crystal & space group & system & experimental value & method & remark & result \\
\hline
calcium oxide (CaO) & - & substitutional Si impurity at the O site, 1/16 substitution & undoped CaO (Fm-3m): band gap = 6.9 eV (direct, from optical data) & DD-PBE0 & doubtful & calculated largest spacing between adjacent energy levels near the Fermi level 1.687 eV \\
Mg2SSe & Pmmn & (100) surface, 3.8 Å film & - & HSE06@PBE & - & calculated band gap Eg 2.9 eV \\
PdAl₄Si & R-3m & - & - & DFT-LDA & doubtful & electronic density of states near the Fermi level (within about 0.4 eV) 0.340 states/eV per atom \\
Y₂RhGa₃ & - & (10-10) surface slab, ~14 Å thick, indexed on the ordered crystal's axes, outermost Ga replaced by In & - & HSEsol & - & electronic density of states near the Fermi level (within about 0.2 eV) 0.337 states/eV per atom \\
WCo₃ & - & (100) surface slab, approximately 8 Å in thickness, {0001}-oriented in the parent hexagonal frame, iridium in place of the outermost cobalt & - & r2SCAN meta-GGA & doubtful & workfunction 5.3 eV \\
zirconium triselenide (ZrSe₃) & P2₁/m & substitutional Ni impurity at the Se site (site 2 of 3), 1/24 substitution & - & HSE06 hybrid DFT & doubtful: it includes the strain energy of another functional's geometry & energy of substitution 0.9 eV \\
CuGa₂AsSe₂ & Cmc2₁ & - & - & r2SCAN meta-GGA & - & atomic volume 22 Å³ per atom \\
Au₄In₃Sn₃ & P3m1 & substitutional Cu impurity at the Au site (site 1 of 4), 1/12 substitution & - & optB88-vdW & doubtful: it includes the strain energy of another functional's geometry & energy of substitution 0.6 eV \\